Calculated properties

Within r2SCAN, an O atom (bonded to 3 Ga and 1 Zn; 2.90 Å from the defect) at an O vacancy holding two H (charge +2; as one H on metal and a hydroxyl; the missing O was bonded to 2 Ga and 1 Zn; nearest metals Ga at 1.7 Å, Zn at 2.0 Å, Ga at 2.5 Å, Zn at 2.9 Å and Ga at 3.1 Å) in a-GaZnO (Ga:Zn = 2:1) (remark: not checked against measurements; a learned potential made the glass; includes a lasting rearrangement of the glass; without the cell's charged background, about 0.2 eV higher per unit of positive charge; with the core hole its sign may differ) is found to have an initial-state ΔBE(O 1s) vs. the O mean in the defect-free film of 0.08 eV and an initial-state chemical shift of the O 1s XPS binding energy from the same atom's defect-free value of -0.17 eV. The reaction Ge-O + HBr → Ge-Br + H-O of one molecule with one Ge-O bond in amorphous GeO2 (at one 1.74 Å bond picked for a low transition state, with the attacked Ge bonded to 4 O, and the leaving O to 2 Ge at an angle of 131° to the bond) was studied in r2SCAN on r2SCAN+rVV10 geometries (remark: the same calculation in r2SCAN+rVV10 missed its lab check on reaction energies; a learned potential made the glass; the attacked bond doesn't fully break), where its net reaction energy E_rxn (reference: molecule in vacuum and empty glass matrix, negative values favorable) equals -0.03 eV. Within HISS, interstitial H in amorphous In-Ga-Sn-Zn oxide (In:Ga:Sn:Zn = 2:1:1:2) (145-atom sample no. 5, Fermi level at the conduction band minimum, against ½H2) (remark: a learned potential made the glass; not checked against measurements) is found to have a formation energy E^f[X^q] of the lowest-energy site, q = +1 of -1.28 eV, a formation energy at the most stable site in charge state -1 (hydride only at charge -1) of 0.39 eV and a minimum E_form over sites (q = -1, hydroxyl next to 2 trapped electrons) of -0.67 eV. Within r2SCAN, Zr-doped InP (F-43m, 6.1×10²⁰ cm⁻³, 3.12% of In sites substituted) (periodic neutral dopants, r2SCAN+rVV10 lattice of the undoped material, dopant site symmetry -42m, SOC not included) (remark: the same calculation in HSE06 missed its lab check; another form is close in energy, and other methods may prefer it; dopant states pin the Fermi level, so the carrier count is an estimate) is found to have a theoretical Δ(EC − EV) on doping for the host-like band edges of 0.150 eV. An F atom (in F5W; bonded to W; one of 5 alike) of the adsorbed product of the step Si-H* + WF6 → Si-WF5* + HF on hydrogen-passivated Si0.5Ge0.5(100)-2×1 surface (one H on each dimer atom) (0.82 nm⁻² coverage) was studied in PBEsol ΔSCF on r2SCAN+rVV10 geometries (remark: not checked against measurements; one random arrangement of the alloy; the product may have lower forms; less sure, as electrons probably drifted into a level that the hole pulls down), where its F 1s binding energy minus that of F bonded to W in gaseous WF6 equals -3.65 eV. One triplet O2 molecule in amorphous ZrSiO4 (at one cell's lowest site, centred 2.42 Å from the nearest atom of the undisturbed glass, closest contact O to O 2.60 Å, at rest) was studied in r2SCAN+rVV10 (remark: a learned potential made the glass; the search can miss sites where the gas takes an electron or reacts), where its guest harm. vib. freq. (highest, glass fixed) equals 1640 cm-1, its 2nd highest harmonic normal-mode frequency of the gas species with the glass network fixed equals 200 cm-1, its harmonic vibrational frequency of the guest's 3rd highest mode with the glass atoms frozen equals 200 cm-1, its ω_harm of the guest (4th highest mode, fixed host) equals 120 cm-1, its ω_harm of the guest (5th highest mode, fixed host) equals 100 cm-1 and its ω_harm of the guest (6th highest mode, fixed host) equals 80 cm-1. Within RPBE//r2SCAN+rVV10, the ligand transfer F* + SiBr4 → Br* + SiFBr3, which hands Br to a top Li atom (originally bonded to 5 F) on LiF (100) surface (in-plane supercell area: 1.18 nm2) (remark: r2SCAN+rVV10 missed its lab check on barriers; the saddle may be that of another motion) is found to have an activation energy from the adsorbed state of 1.03 eV, a transition-state energy relative to the separated reactants of 1.31 eV, a reverse barrier from the adsorbed products of 1.04 eV and an Ea,overall (largest rise from any state to a later one, incl. desorption) of 1.31 eV. the reaction HI* → H* + I* on Rh(111) precovered with 1.9 (Cp) per nm² (periodic surface cell of 1.57 square nanometres) was studied in rev-vdW-DF2 (remark: this method missed its lab check on clean surfaces' barriers; the saddle is mainly another motion than the bond's breaking), where its forward activation barrier from the adsorbed reactant equals 0.04 eV and its ETS − E(separately adsorbed products) equals 2.12 eV. Within ωB97M-V//r2SCAN+rVV10, Zr(NEtMe)4 adsorbed on fluorinated bixbyite In2O3(111), with 3.4 bridging F per nm² (molecularly adsorbed at 0.56 per nm²) (remark: not checked against measurements; a bond of the surface opens) is found to have an adsorbate binding energy Eb (more negative = stronger binding) of -2.97 eV. diffusion of the pair of substitutional P and a vacancy on Rh sites in bulk CsCl-type RhAl was studied in PBEsol (remark: not checked against measurements), where its migration barrier Em equals 3.49 eV. Within rev-vdW-DF2, adsorbed SiH3Cl on the Si-terminated tetragonal-phase WSi2(112) slab with a preadsorbed N(CH3)2 coverage of 4.0 nm⁻² (periodic surface cell of 1.24 square nanometres) is found to have an intra-adsorbate Si–H bond length of 1.49 angstrom and an intra-adsorbate Si–Cl bond length of 2.07 angstrom. Within DD-RSH-CAM, a Bi atom occupying a Te lattice site in cadmium telluride (remark: spin-orbit coupling matters here, and is left out; this method missed its lab check) is found to have a transition level ε(+1/0) measured from the VBM of 0.31 eV, a transition level ε(+1/0) measured down from the CBM of 1.66 eV, a transition level ε(0/-1) measured from the VBM of 0.78 eV and a transition level ε(0/-1) measured down from the CBM of 1.18 eV. Experimentally, CdTe (F-43m) has a defect level above the valence band of 0.3 eV (single crystal, for Bi, acceptor, presumed Te site) and a defect level above the valence band of 0.3 eV (single crystal, for Bi, acceptor, presumed Bi on Te site). Within a mean-field microkinetic model on r2SCAN+rVV10//rev-vdW-DF2 (worse than guessing on published processes), Ni(tmeda)Cl2/AlH(CH3)2 thermal ALD of Ni2Al3 on Al-terminated Ni2Al3(10-11) (doses: 10 Pa for 2 s then 100 Pa for 10 s, with 5 s purges, tmeda: tetramethylethylenediamine) (remark: this model missed its lab check; the precursor already loosens a ligand as it lands; the model has no sink for the precursor's carbon, so any that stays limits growth; the precursor may be bound too weakly, as this method favours another spin; the cycles deposit an excess of the co-reactant's metal, with solid C favoured; the co-reactant alone keeps depositing its own metal; not yet steady) is found to have a net Al gain per ALD cycle at a substrate temperature of 200 °C of 700 atoms/nm² and a net Ni gain per ALD cycle at a substrate temperature of 200 °C of 0.0052 atoms/nm². Within r2SCAN+rVV10, the band of the Mo-O stretch of O bonded to Mo and Si (mixed with the Si-O stretch of O bonded to Mo and Si; one mode per cell) at the reacting site before the step O-MoCl4* + SiH4 → O-MoHCl3* + SiH3Cl (earlier: MoCl5 binds at O-H and loses Cl as HCl) on (101)-oriented alpha-cristobalite SiO2 with 4.9 Q3 Si-OH surface sites per nm² (slab model with a cell area of 1.6 nm²) (remark: such values missed their lab check in r2SCAN+rVV10) is found to have a vibrational frequency in the harmonic approximation of 958 cm-1. Re on Si's site in 4H-SiC (space group P63mc) (4H polytype, charge +2, spin 1/2, on the quasi-cubic site of Si, about C1 symmetry, nucleus: Si with 4 C at 1.87 to 1.92 Å, 3.17 Å from the atom with the most spin) was studied in HSE06, where its site spin magnetisation (Voronoi-cell integration) equals 0.025 electrons, its net s-electron spin within the atom's projector augmented-wave sphere equals 0.005 electrons, its local p-channel spin population (PAW-sphere projection) equals 0.014 electrons and its atomic d spin population ρd (PAW sphere) equals 0.001 electrons. W on Al's site in wurtzite AlN (space group P63mc) (charge +2, spin 1/2, about Cs symmetry, nucleus: Al with 4 N at 1.86 to 1.95 Å, 3.21 Å from the atom with the most spin, mean of 2 alike) was studied in r2SCAN on HSE06 geometries, where its ²⁷Al quadrupolar coupling constant equals 7.00 MHz and its site spin magnetisation (Voronoi-cell integration) equals 0.006 electrons.